| Compound | Symmetry | Case | Method | Density of states within about 0.4 eV of the Fermi level [states/eV per atom] |
|---|---|---|---|---|
| Ca₂CuNi₃Si₂ | #156 | neutral Si on the Cu site (Si_Cu), supercell size: 32 atoms | r²SCAN+rVV10 | 0.459 |